We ran B2GP-PLYP-D3(BJ)//ωB97X-D3(BJ) on the gas-phase dissociative electron attachment e⁻ + SbH2(NEt2) → SbH(NEt2)⁻ + H (remark: not checked against measurements) and found that its thermochemical threshold at 0 K is 1.49 eV.
We ran ωB97M-V//ωB97X-D3(BJ) on the gas-phase electron-impact dissociative ionization BCl2(NiPr2) + e⁻ → NiPr2⁺ (rearranged) + BCl2 + 2e⁻ (remark: not checked against measurements) and found that its thermochemical threshold at 0 K is 9.89 eV.
We ran r2SCAN-D4//ωB97X-D3(BJ) on the gas-phase dissociative electron attachment e⁻ + YCl3(NMe3) → YCl2(NMe3)⁻ + Cl (remark: not checked against measurements) and found that its thermochemical threshold at 0 K is 5.37 eV.
When the gas-phase ion-pair process e⁻ + Nb(CF3)Cl4 → NbCl4⁺ + CF3⁻ + e⁻ is calculated with ωB97M-V//ωB97X-D3(BJ) (remark: not checked against measurements), the thermochemical threshold at 0 K is 7.50 eV.
We ran PBE0-D3(BJ)//ωB97X-D3(BJ) on the gas-phase dissociative electron attachment e⁻ + YCl2(OtBu) → YCl(OtBu) + Cl⁻ (remark: not checked against measurements) and found that its thermochemical threshold at 0 K is 1.69 eV.
We ran r2SCAN-D4//ωB97X-D3(BJ) on the gas-phase ion-pair formation e⁻ + BCpMe2 → BCpMe⁺ + CH3⁻ + e⁻ (remark: not checked against measurements) and found that its thermochemical threshold at 0 K is 8.52 eV.
We ran r2SCAN-D4//ωB97X-D3(BJ) on the gas-phase dissociative ionization e⁻ + AlMe2(iPr-amd) → AlMe(iPr-amd)⁺ + CH3 + 2 e⁻ (iPr-amd: N,N'-diisopropylacetamidinato) (remark: not checked against measurements) and found that its thermochemical threshold at 0 K is 8.30 eV.
When the gas-phase dissociative ionization e⁻ + SiEt(OMe)3 → SiEt(OMe)2 + OCH3⁺ (rearranged) + 2 e⁻ is calculated with CCSD(T)//ωB97X-D3(BJ) (remark: not checked against measurements), the thermochemical threshold at 0 K is 12.47 eV.
We ran r2SCAN-D4//ωB97X-D3(BJ) on the gas-phase dissociative electron attachment e⁻ + Y(NH2)(OEt)2 → Y(NH2)(OEt)⁻ + OEt (remark: not checked against measurements; a structure keeps a stray imaginary mode) and found that its thermochemical threshold at 0 K is 3.96 eV.
When the gas-phase dissociative ionization e⁻ + InCl2(hmds) → InCl2⁺ + hmds + 2 e⁻ (hmds: bis(trimethylsilyl)amido) is calculated with B2GP-PLYP-D3(BJ)//ωB97X-D3(BJ) (remark: not checked against measurements), the thermochemical threshold at 0 K is 11.62 eV.
When the gas-phase dissociative ionization e⁻ + Cu(acac)(NMe3) → Cu(NMe3)⁺ + acac + 2 e⁻ (acac: acetylacetonato) is calculated with PBE0-D3(BJ)//ωB97X-D3(BJ) (remark: not checked against measurements), the thermochemical threshold at 0 K is 9.55 eV.
When the gas-phase dissociative ionization e⁻ + YCp2H → YCpH + Cp⁺ + 2 e⁻ is calculated with ωB97M-V//ωB97X-D3(BJ) (remark: not checked against measurements), the thermochemical threshold at 0 K is 13.02 eV.
We ran B2GP-PLYP-D3(BJ)//ωB97X-D3(BJ) on the gas-phase dissociative electron attachment e⁻ + CrCp(NH2) → CrCp⁻ + NH2 (remark: not checked against measurements) and found that its thermochemical threshold at 0 K is 2.78 eV.
We ran PBE0-D3(BJ)//ωB97X-D3(BJ) on the gas-phase ion-pair formation e⁻ + Nb(O)H(OiPr)2 → NbO(OiPr)2⁺ + H⁻ + e⁻ (remark: not checked against measurements) and found that its thermochemical threshold at 0 K is 9.28 eV.
When the gas-phase dissociative ionization e⁻ + Ti(vinyl)(NMe2)3 → Ti(NMe2)3⁺ + C2H3 + 2 e⁻ is calculated with ωB97M-V//ωB97X-D3(BJ) (remark: not checked against measurements), the thermochemical threshold at 0 K is 8.84 eV.
We ran B2GP-PLYP-D3(BJ)//ωB97X-D3(BJ) on the gas-phase dissociative ionization e⁻ + Ti(NMe2)(OH)3 → Ti(OH)3 + NMe2⁺ (rearranged) + 2 e⁻ (remark: not checked against measurements) and found that its thermochemical threshold at 0 K is 8.87 eV.
We ran ωB97M-V//ωB97X-D3(BJ) on the gas-phase ion-pair formation e⁻ + SeCl(NHtBu) → Se(NHtBu)⁺ + Cl⁻ + e⁻ (remark: not checked against measurements) and found that its thermochemical threshold at 0 K is 6.73 eV.
We ran ωB97M-V//ωB97X-D3(BJ) on the gas-phase dissociative ionization e⁻ + MgCp(NHtBu) → Mg(NHtBu) + Cp⁺ + 2 e⁻ (remark: not checked against measurements) and found that its thermochemical threshold at 0 K is 11.99 eV.
We ran r2SCAN-D4//ωB97X-D3(BJ) on the gas-phase dissociative ionization e⁻ + TiF2(NMe2) → TiF2 + NMe2⁺ (rearranged) + 2 e⁻ (remark: not checked against measurements) and found that its thermochemical threshold at 0 K is 9.65 eV.
When the gas-phase ion-pair formation e⁻ + Cr(CO)5(SMe2) → Cr(CO)5⁻ + Me2S⁺ + e⁻ is calculated with B2GP-PLYP-D3(BJ)//ωB97X-D3(BJ) (remark: not checked against measurements; spin-contaminated), the thermochemical threshold at 0 K is 8.49 eV.
When the gas-phase dissociative electron attachment e⁻ + V(NtBu)H3 → V(NtBu)H2 + H⁻ is calculated with r2SCAN-D4//ωB97X-D3(BJ) (remark: not checked against measurements; the double hybrid and the other functionals disagree), the thermochemical threshold at 0 K is 1.74 eV.
When the gas-phase dissociative ionization e⁻ + MgPhCl → MgPh + Cl⁺ + 2 e⁻ is calculated with r2SCAN-D4//ωB97X-D3(BJ) (remark: not checked against measurements), the thermochemical threshold at 0 K is 17.80 eV.
We ran PBE0-D3(BJ)//ωB97X-D3(BJ) on the gas-phase dissociative electron attachment e⁻ + MnCp(CO)(PF3) → MnCp(CO)⁻ + PF3 (remark: not checked against measurements; a ground state's spin is unsure) and found that its thermochemical threshold at 0 K is 0.27 eV.
When the gas-phase ion-pair formation e⁻ + CoCp(PMe3) → Co(PMe3)⁺ + Cp⁻ + e⁻ is calculated with PBE0-D3(BJ)//ωB97X-D3(BJ) (remark: not checked against measurements), the thermochemical threshold at 0 K is 7.32 eV.
We ran CCSD(T)//ωB97X-D3(BJ) on the gas-phase ion-pair formation e⁻ + PhPO3H2 → C6H6O3P⁺ (SMILES [O]P(=O)(O)c1ccccc1) + H⁻ + e⁻ (parent molecule: phenylphosphonic acid) (remark: not checked against measurements; a ground state's spin is unsure) and found that its thermochemical threshold at 0 K is 13.70 eV.
We ran r2SCAN-D4//ωB97X-D3(BJ) on the gas-phase dissociative electron attachment e⁻ + CoCp(CO)(NCMe) → CoCp(NCMe)⁻ + CO (NCMe: acetonitrile) (remark: not checked against measurements; a ground state's spin is unsure) and found that its thermochemical threshold at 0 K is 0.46 eV.
We ran B2GP-PLYP-D3(BJ)//ωB97X-D3(BJ) on the gas-phase ion-pair formation e⁻ + Co(CO)2(NO)(SMe2) → Co(CO)2(SMe2)⁺ + NO⁻ + e⁻ (remark: not checked against measurements) and found that its thermochemical threshold at 0 K is 7.70 eV.
We ran B2GP-PLYP-D3(BJ)//ωB97X-D3(BJ) on the gas-phase dissociative ionization e⁻ + Zr(NMe2)3(SMe) → Zr(NMe2)2(SMe)⁺ + NMe2 + 2 e⁻ (remark: not checked against measurements) and found that its thermochemical threshold at 0 K is 9.40 eV.
We ran CCSD(T)//ωB97X-D3(BJ) on the gas-phase ion-pair formation e⁻ + YCl2(NHtBu) → YCl(NHtBu)⁺ (rearranged) + Cl⁻ + e⁻ (remark: not checked against measurements) and found that its thermochemical threshold at 0 K is 7.43 eV.
We ran PBE0-D3(BJ)//ωB97X-D3(BJ) on the polar dissociation of an isolated PCl2(NiPr2) molecule to PCl(NiPr2)⁺ and Cl⁻ by electron impact (remark: not checked against measurements) and found that its thermochemical threshold at 0 K is 6.39 eV.
When the gas-phase dissociative electron attachment e⁻ + RuH(hfac)(CO)2 → RuH(CO)2⁻ + hfac (hfac: hexafluoroacetylacetonato) is calculated with ωB97M-V//ωB97X-D3(BJ) (remark: not checked against measurements), the thermochemical threshold at 0 K is 3.15 eV.
When the gas-phase dissociative ionization e⁻ + MoF5(hmds) → MoF4(hmds)⁺ + F + 2 e⁻ (hmds: bis(trimethylsilyl)amido) is calculated with PBE0-D3(BJ)//ωB97X-D3(BJ) (remark: not checked against measurements), the thermochemical threshold at 0 K is 10.68 eV.